Calculated properties

Task: estimate the r²SCAN+rVV10//rev-vdW-DF2 result for H2O* → OH* + H* on Ru(10-15) with 2.4 nm⁻² of preadsorbed N,N'-dimethylacetamidinate (1.69 nm² cell, Me-amd: N,N'-dimethylacetamidinate) (remark: the same calculation in rev-vdW-DF2 missed its lab check on clean surfaces' barriers; any barrier to entering the layer is left out).
Answer: Ea,app (from the gas-phase reactant) -0.08 eV

Q: What does RPBE//rev-vdW-DF2 give for MoO2I2* → MoOI2* + O* on Mo(321) precovered with 5.4 I/nm² (1.11 nm² cell) (remark: the barrier may be far too high, as the path may not begin at the reactant's lowest pose)?
A: The Ea,app (from the gas-phase reactant) is -0.41 eV and the change in transition-state energy from the clean surface, with both energies relative to the gas is 4.32 eV.